DFT results

Compound & Space group & Theory & Result & lab value \\
\hline
rock-salt MnO & Fm-3m & r2SCAN+rVV10 & crystal density 5.53 g/cc; decomposition energy (negative if stable) 14 meV/atom; cohesive energy Ec 5.07 eV atom⁻¹ & density = 5.4 g/cm³ (manganosite), cohesive energy = 219 kcal/mol (six-coordinate structure) \\
Li2PtO2 & Immm & AMSET without the carriers' screening of phonons (r2SCAN's bands fitted to HSE06's, with spin-orbit coupling) & ratio of POP to total scattering rate for holes in the pristine crystal at T = 600 K 98 %; p-type power factor anisotropy at 600 K (AMSET, best-axis peak over worst-axis value at the same doping) 10.6; doping-optimised p-type AMSET power factor along the most favourable axis at 600 K 12.3 μW/(cm K²); p-type conductivity at p = 10¹⁹ cm⁻³ and 600 K (AMSET) 4 S/cm; AMSET-calculated mobility at 600 K for a hole concentration of 10¹⁹ cm⁻³ 3 cm²/(V s) & - \\